Computed values

formula & system & method & remark & I$_{IR}$ per cell (E ⊥ surface) [km/mol] \\
\hline
(0001) surface of β-Si$_3$N$_4$ bearing 6.0 NH$_2$ and 6.0 NH per square nanometer & band of the torsion of CH3 bonded to N (mixed with the rock of CH3 bonded to N; the higher in wavenumber of 2 such; 2 modes per cell) at the reacting site after the step N-H* + HfCp(NMe2)3 → N-Hf(C5H5)(NMe2)2* + HNMe2, in-plane cell area of 1.5 nm² & GGA-PBEsol & not checked against measurements; the product may have lower forms; less sure, as it couples to atoms that were held & 8.3 \\
clean Si(001)-2×1 & band of the umbrella of CH3 bonded to Si (one mode per cell) at the reacting site after the step SiH3CH3(g) → SiH2CH3* + H* (at neighbouring atoms of two dimers in one row (bare Ge and bare Ge)), 2.4 nm² cell & r2SCAN+rVV10 & not checked against measurements; this method's intensities are noisy on Si and Ge, and weak ones by twofold or more; the product may have lower forms & 0.9 \\